r²SCAN gives Ba2SrPd4Sn3 (space group P-4m2) a density of states at the Fermi energy of 0.58 per eV per atom. r2SCAN+rVV10 predicts that K3BSe3 (space group C2/c) has an electric field gradient Vzz at B of 2.19 ×10²¹ V/m², an asymmetry parameter η of the B EFG tensor of 0.08, an abs(CQ) for B of 2.15 MHz and a position of the highest-frequency peak in the boron NQR spectrum of 1.07 MHz. r2SCAN+rVV10 predicts that Cs5Bi2At (space group I4/mcm) has a calculated minimum direct band gap of 0.78 eV, a calculated Eg^SOC of 0.27 eV and a calculated lowest direct bandgap including spin-orbit interaction of 0.46 eV. r²SCAN gives Sc4IrZn3 (space group P4/mmm) a ratio of absorption cross-section to particle volume for a small sphere suspended in water at wavelengths of 400 to 700 nm of 19 μm²/μm³ and a ratio of absorption cross-section to particle volume for a small sphere suspended in water at wavelengths of 700 to 1350 nm of 7.5 μm²/μm³. r2SCAN+U predicts that SnVF4 (space group Cmmm) has a V/N of 15.6 A^3/atom. r²SCAN predicts that Na2MgHfO4 (space group P2/m) has an electron effective mass along the b axis of 0.49 m₀, an electron effective mass me* at 9° to [101] of 2.2 m₀ and an electron effective mass me* at 12° to [10−1] of 11 m₀. r2SCAN+U predicts that BaMnO3 (space group P63cm) has a n(Ba 5p) per atom summed over filled states of 5.9, a Ba 5p-band center vs. VBM (occupied states) of -10.52 eV, a n(Mn 3d) per atom summed over filled states of 4.8, a Mn 3d-band center vs. VBM (occupied states) of -3.45 eV, a n(O 2p) per atom summed over filled states of 5.1 and an O 2p-band center vs. VBM (occupied states) of -2.05 eV. r²SCAN gives PtInSn (space group F-43m) a DOS(EF) (with SOC) of 0.29 per eV per atom. r²SCAN gives Mg7Au2In (space group I4/mmm) a hyperbolic bandwidth of 0.00 eV and a ⟨ε2^inter⟩ (800–2500 nm) of 33. r2SCAN+rVV10 gives In2GaNpCl6 (space group R3) a magnetic moment of 0.40 μB/atom. r²SCAN predicts that Pd4AuSn (space group C2/m) has a bulk modulus of 166 GPa. r2SCAN+SOC predicts that Tl2SiF6 (space group Fm-3m) has a hole-band spin splitting of 0.00 meV, a spin-splitting parameter α of the valence band of 0.00 eV Å, a spin-splitting energy ΔE (CB) of 0.00 meV and a conduction band spin splitting parameter αc of 0.00 eV Å. r2SCAN+rVV10 gives C8H12IN3 (space group P-1) an electric field gradient Vzz at I of -2.28 ×10²¹ V/m², an asymmetry parameter η of the I EFG tensor of 0.62, an abs(CQ) for I of 37.9 MHz and a position of the highest-frequency peak in the iodine NQR spectrum of 10.7 MHz. r²SCAN predicts that Co4Ni (space group Immm) has a ΔHf of 0.01 eV/atom. r²SCAN gives Np4Ru7Ge6 (space group Im-3m) an orbital-resolved DOS at EF for Np 6d (eV⁻¹ per Np atom) of 0.21, an orbital-resolved DOS at EF for Np 5f (eV⁻¹ per Np atom) of 0.71, an orbital-resolved DOS at EF for Ru 4d (eV⁻¹ per Ru atom) of 0.48, an orbital-resolved DOS at EF for Ge 4s (eV⁻¹ per Ge atom) of 0.004 and an orbital-resolved DOS at EF for Ge 4p (eV⁻¹ per Ge atom) of 0.18. r2SCAN+rVV10 gives Na3Ba2NpS6 (space group C2/m) an effective mass of electrons of 6.40 m₀.